DFT results

Crystal; Symmetry; Case; Method; Remark; Result
monoclinic HfO2; -; tungsten substitutional on hafnium, charge -2, spin 1, about C1 symmetry, nucleus: O with 2 Hf at 2.00 to 2.09 Å and 1 W at 2.03 Å, 2.03 Å from the atom with the most spin; HSE06; this charge is never the stable one; "isotropic part of the ¹⁷O hyperfine tensor 3.12 MHz; axial component of the ¹⁷O hyperfine tensor, (A∥ − A_iso)/2 2.35 MHz; C_Q(¹⁷O) -2.42 MHz; asymmetry of the EFG tensor 0.69; net spin within the atom's Voronoi cell 0.080 electrons; site-projected net spin of s character (PAW sphere) -0.001 electrons"
alpha-quartz SiO2; P3221, trigonal; pair made of a zirconium substitutional on silicon and a silicon vacancy defect, charge -1, spin 1/2, about C1 symmetry, nucleus: O with 1 O at 1.32 Å and 1 Si at 1.71 Å, 1.32 Å from the atom with the most spin; r²SCAN on HSE06 geometries; in a test radical the isotropic part was over 25% off the all-electron value; "isotropic part of the ¹⁷O hyperfine tensor -42.5 MHz; axial component of the ¹⁷O hyperfine tensor, (A∥ − A_iso)/2 -55.8 MHz"